1. interstitial O near the interface of monoclinic HfO2(001) on amorphous SiO2, 0.3 Å into the monoclinic HfO2 from interface 2, bonded to 2 O at charge +2, bonded to 2 Hf + 1 Si at charge -2: HSE06 hybrid DFT (remark: one site in one model; the defect moves or rebonds away from this site; its depth differs with its charge; this method missed its lab check) Fermi level above the amorphous SiO2 VBM at which charge states +1 and 0 have equal formation energy 2.53 eV, E_CBM(a-SiO2) − ε(+1/0) 4.94 eV